| Compound | Space group | Functional | Formation enthalpy [eV/atom] | expt. |
|---|---|---|---|---|
| W₂NiPt₃ | No. 51 | r2SCAN | -0.3 | - |
| MgCd₄O₅ | No. 166 | r2SCAN+rVV10 | -1.6 | - |
| Cu16Sb2Si7Se23 | P1 | r2SCANh | -0.4 | - |
| anti-CdI2-type W₂C | - | r2SCAN | 0.1 | formation enthalpy -26.4 kJ/mol (298 K) |
| Nd4O5Te | P-3m1 | HSE06 | -3.2 | - |
| CuBTe2 | I-42d | HSE06+D3 | 0.1 | - |
| Ag₃CdAl₂ | No. 187 | r2SCAN | 0.0 | - |
| BaIn₄O₇ | No. 63 | HSEsol | -1.8 | - |
| Sr5Ge2Po2 | Cmce | r2SCAN | -1.2 | - |
| LiAl₇O₂N₆ | No. 55 | r2SCAN | -2.0 | - |
| WMo₃₅N₁₉ | No. 8 | r2SCAN | -0.4 | - |
| Nb₂CoOsSn₂ | No. 122 | r2SCAN | -0.2 | - |
| K₃Rh₉In₃Sn₈ | No. 25 | r2SCAN+rVV10 | -0.4 | - |
| Ta3Nb3Pb2 | P4mm | r2SCAN | 0.1 | - |
| ZnGeWO₆ | No. 149 | r2SCAN | -1.9 | - |
| Ca₄Bi₆O₁₃ | No. 38 | HSE06 | -1.8 | - |